{"formula": "SrAg₆Al₆", "sg": "Immm, No. 71", "xc": "DFT-r2SCAN", "average QTAIM charge of Sr [e]": 1.32, "average QTAIM charge of Ag [e]": -0.79, "average QTAIM charge of Al [e]": 0.57}
{"formula": "VCrRh₆", "sg": "P4/mmm, No. 123", "xc": "DFT-r2SCAN", "average QTAIM charge of V [e]": 1.29, "average QTAIM charge of Cr [e]": 1.02, "average QTAIM charge of Rh [e]": -0.39}
{"formula": "Au₅Si₂Te₇", "sg": "C2, No. 5", "xc": "r2SCAN+rVV10", "average QTAIM charge of Au [e]": -0.25, "average QTAIM charge of Si [e]": 0.70, "average QTAIM charge of Te [e]": -0.02}
{"formula": "SrIrIn", "sg": "C2/m, No. 12", "xc": "DFT-r2SCAN", "average QTAIM charge of Sr [e]": 1.35, "average QTAIM charge of Ir [e]": -1.36, "average QTAIM charge of In [e]": 0.01}
{"formula": "LiCe2HO3", "sg": "Immm", "xc": "DFT-r2SCAN", "average QTAIM charge of Li [e]": 0.87, "average QTAIM charge of Ce [e]": 2.01, "average QTAIM charge of O [e]": -1.40, "average QTAIM charge of H [e]": -0.68}
{"formula": "BaMgBe₂F₈", "sg": "C2/m, No. 12", "xc": "DFT-r2SCAN", "average QTAIM charge of Ba [e]": 1.77, "average QTAIM charge of Mg [e]": 1.80, "average QTAIM charge of Be [e]": 1.78, "average QTAIM charge of F [e]": -0.89}
{"formula": "Rb₆ZnFeO₅", "sg": "Cm, No. 8", "xc": "r2SCAN+U", "average QTAIM charge of Rb [e]": 0.80, "average QTAIM charge of Zn [e]": 1.05, "average QTAIM charge of Fe [e]": 1.12, "average QTAIM charge of O [e]": -1.39}
{"formula": "Li₄AlOsO₆", "sg": "C2, No. 5", "xc": "DFT-r2SCAN", "average QTAIM charge of Li [e]": 0.90, "average QTAIM charge of Al [e]": 2.58, "average QTAIM charge of Os [e]": 2.27, "average QTAIM charge of O [e]": -1.41}
{"formula": "TaMo₃", "sg": "Immm, No. 71", "xc": "DFT-r2SCAN", "average QTAIM charge of Ta [e]": 0.61, "average QTAIM charge of Mo [e]": -0.20}
{"formula": "Mn2TiSe6", "sg": "C2/m", "xc": "r2SCAN+rVV10", "average QTAIM charge of Mn [e]": 1.14, "average QTAIM charge of Ti [e]": 1.72, "average QTAIM charge of Se [e]": -0.67}
{"formula": "MgPd₂Cu", "sg": "Fm3̄m, No. 225", "xc": "DFT-r2SCAN", "average QTAIM charge of Mg [e]": 1.60, "average QTAIM charge of Pd [e]": -0.83, "average QTAIM charge of Cu [e]": 0.06}
{"formula": "Sc3IrZn2", "sg": "Cmmm", "xc": "DFT-r2SCAN", "average QTAIM charge of Sc [e]": 1.52, "average QTAIM charge of Ir [e]": -2.26, "average QTAIM charge of Zn [e]": -1.15}
{"formula": "MgCo₂P", "sg": "Pnma, No. 62", "xc": "DFT-r2SCAN", "average QTAIM charge of Mg [e]": 1.62, "average QTAIM charge of Co [e]": -0.27, "average QTAIM charge of P [e]": -1.09}
{"formula": "HfAuZn2", "sg": "F-43m", "xc": "DFT-r2SCAN", "average QTAIM charge of Hf [e]": 1.63, "average QTAIM charge of Au [e]": -1.47, "average QTAIM charge of Zn [e]": -0.08}
{"formula": "Y₅PtBi₂", "sg": "Pnma, No. 62", "xc": "r2SCAN+rVV10", "average QTAIM charge of Y [e]": 1.43, "average QTAIM charge of Pt [e]": -3.15, "average QTAIM charge of Bi [e]": -2.00}
{"formula": "ScMgCo₄B₄", "sg": "P4/mmm, No. 123", "xc": "DFT-r2SCAN", "average QTAIM charge of Sc [e]": 1.68, "average QTAIM charge of Mg [e]": 1.66, "average QTAIM charge of Co [e]": -0.26, "average QTAIM charge of B [e]": -0.58}